Q: What does DFT (PBEsol) give for a neutral H interstitial defect in strontiofluorite (SrF$_{2}$) (24-atom cell)?
A: The net spin magnetisation per cell is 1 μB and the highest spin moment of any atom is 0.354 μB.

Task: estimate the r2SCAN meta-GGA result for Au substituting for Sn in BaSnZr2O6 [Pmm2] (1 in 4).
Answer: net spin magnetisation per cell 1 μB and highest spin moment of any atom 0.216 μB

Q: What does DFT (PBE) give for neutral antisite Sb on the Ni sublattice (site 2 of 2) in InSbNi$_{2}$O$_{6}$ [R3] (40-atom cell) (remark: not the ground state)?
A: The net spin magnetisation per cell is 13.07 μB and the highest spin moment of any atom is 1.535 μB.

Q: What does RPBE give for a S-on-P substitution in ordered AlP$_{0.2}$As$_{0.8}$ [R3m] (1 in 4) (remark: doubtful)?
A: The net spin magnetisation per cell is 0.254 μB and the highest spin moment of any atom is 0.010 μB.

Task: estimate the DFT-LDA result for a neutral Sc interstitial in half-Heusler ScNiSb (24-atom cell) (remark: doubtful).
Answer: net spin magnetisation per cell 0.000 μB and highest spin moment of any atom 0.000 μB

Task: estimate the DFT (PBEsol) result for the point defect Pb_Al (site 2 of 2) in indium gallium aluminum oxide InGaAl₂O₆ [R3] (1 in every 8 substituted).
Answer: net spin magnetisation per cell 0.926 μB and highest spin moment of any atom 0.205 μB

Task: estimate the r2SCAN meta-GGA result for a Sb-on-Si substitution in Al$_{2}$GeSiO$_{7}$ [Cm] (1 in 4).
Answer: net spin magnetisation per cell 1 μB and highest spin moment of any atom 0.165 μB

Task: estimate the PBE0 result for a Bi-on-S substitution (site 1 of 4) in ordered W$_{0.25}$Mo$_{0.75}$S$_{2}$ [P$\bar{6}$m2] (1 in 24) (remark: doubtful).
Answer: net spin magnetisation per cell 1 μB

Q: What does WC give for a Bi-on-W substitution in a sheet of WTe$_{2}$ (under -0.75% of biaxial strain in its plane, 14.3% Bi) (remark: doubtful)?
A: The net spin magnetisation per cell is 0.131 μB and the highest spin moment of any atom is 0.007 μB.

Task: estimate the HSEsol result for F substituting for O (site 3 of 3) in Mg4ZnO5 [R-3m] (1 in 20) (remark: doubtful).
Answer: net spin magnetisation per cell 0.500 μB and highest spin moment of any atom 0.033 μB

Task: estimate the DFT (PBE) result for a neutral Ta monovacancy in AlTaO$_{4}$ [P2/c] (24-atom cell).
Answer: net spin magnetisation per cell 5.002 μB and highest spin moment of any atom 0.712 μB

Task: estimate the RPBE result for a Ti-on-Al substitution in MgInAlO$_{4}$ [R3m] (1 in 4) (remark: doubtful: the moment doesn't fit the electron count, so bands are partly filled on this k-mesh).
Answer: net spin magnetisation per cell 0.512 μB and highest spin moment of any atom 0.429 μB

Q: What does HSE03 give for a neutral Nb monovacancy in layered LiNbO$_{2}$ (32-atom cell) (remark: doubtful)?
A: The net spin magnetisation per cell is 0.001 μB and the highest spin moment of any atom is 0.001 μB.

Task: estimate the TPSS result for an As-on-S substitution (site 3 of 3) in a sheet of ordered Hf$_{0.8}$Zr$_{0.2}$S$_{2}$ (10% As) (remark: doubtful).
Answer: net spin magnetisation per cell 0.200 μB and highest spin moment of any atom 0.050 μB

Task: estimate the DFT (PBEsol) result for neutral antisite Co on the Si sublattice in CoZnSiO$_{4}$ [Imma] (28-atom cell) (remark: doubtful).
Answer: net spin magnetisation per cell 0.001 μB and highest spin moment of any atom 2.544 μB

Q: What does DFT (PBE) give for neutral antisite Al on the Sb sublattice in AlSb [Cmc2$_{1}$] (under -1% of biaxial strain in the (10-10) plane, 32-atom cell) (remark: doubtful: the moment doesn't fit the electron count, so bands are partly filled on this k-mesh)?
A: The net spin magnetisation per cell is 0.623 μB and the highest spin moment of any atom is 0.035 μB.

Task: estimate the DFT-LDA result for C at the N position (site 1 of 6) in InGaAl₄N₆ [No. 8] (1 in every 24 substituted).
Answer: net spin magnetisation per cell 1 μB and highest spin moment of any atom 0.510 μB

Q: What does r2SCAN meta-GGA give for Cd substituting for Ga in InGaZnO4 [R3m] (1 in 4)?
A: The net spin magnetisation per cell is 0.996 μB and the highest spin moment of any atom is 0.254 μB.

Task: estimate the revTPSS result for a neutral Ti monovacancy in tetragonal SrTiO$_{3}$ [I4/mcm] (40-atom cell) (remark: doubtful: the moment doesn't fit the electron count, so bands are partly filled on this k-mesh).
Answer: net spin magnetisation per cell 2.221 μB and highest spin moment of any atom 0.343 μB

Task: estimate the HSEsol result for an O-on-N substitution in BaCa$_{2}$NSb [P4/mmm] (25% O) (remark: doubtful).
Answer: net spin magnetisation per cell 0.266 μB and highest spin moment of any atom 0.018 μB

Task: estimate the r2SCAN meta-GGA result for Cu substituting for Cd (site 2 of 5) in Cd5ZnS5Se [P3m1] (1 in 20) (remark: doubtful: the moment doesn't fit the electron count, so bands are partly filled on this k-mesh).
Answer: net spin magnetisation per cell 0.778 μB and highest spin moment of any atom 0.320 μB

Q: What does PBE+D3 give for a C-on-N substitution (next to 1 Ge and 3 Si) in GeSi$_{2}$N$_{4}$ [Imma] (1 in 16)?
A: The net spin magnetisation per cell is 1 μB and the highest spin moment of any atom is 0.544 μB.

Task: estimate the DFT (PBEsol) result for a neutral Ni vacancy in CoNiB [Fmmm] (under -2.4% of biaxial strain in the (100) plane ({001} on the underlying tetragonal axes), 24-atom cell) (remark: doubtful).
Answer: net spin magnetisation per cell 4.562 μB

Task: estimate the DFT (PBEsol) result for a N-on-O substitution (site 4 of 4) in BaSrTi$_{2}$O$_{6}$ [Pm] (1 in 18) (remark: doubtful).
Answer: net spin magnetisation per cell 1 μB